* reaction Hf(cyclo[CCHCHCHCH])Cl* → Hf(cyclo[CCHCHCHCH])* + Cl* on Hf/N-terminated HfN(100): r2SCAN+rVV10//rev-vdW-DF2 (remark: this method puts whole depositions too far uphill) reaction energy at infinite separation of the adsorbed species 0.81 eV